Computed values

When Co_Fe in Fe₂GaSi (space group P4/mmm) (substituted fraction x = 1/16) is calculated with DFT-PBEsol, the a is 2.768 Å, the cell length c is 5.664 Å, the mean dopant–neighbour distance over the 14 closest atoms is 2.578 Å and the lattice volume change on a per-atom basis is -0.056 %. When double perovskite La₂FeCoO₆ (space group R3̄) is calculated with DFT-r2SCAN, the a is 5.489 Å and the cell length c is 13.20 Å. When Ti_Ca in CaMgY₂Au₄ (space group R3̄m) (substituted fraction x = 1/4) is calculated with DFT-r2SCAN, the a is 4.950 Å, the cell length c is 24.29 Å, the mean dopant–neighbour distance over the 8 closest atoms is 2.811 Å and the lattice volume change on a per-atom basis is -1.174 %. We ran DFT-PBEsol on a (001)-cut slab of Ta₄NbC₅ (thickness: approx. 9 Å) and found that its a is 7.022 Å, its mean NN distance is 2.124 Å and its vertical distance between the top and bottom atoms is 6.792 Å.